Computed values

crystal, space group, functional, ΔHf [eV/atom]
orthorhombic YLuAu₂In₄, Amm2, MACE-MPA-0 (machine-learned potential), -0.5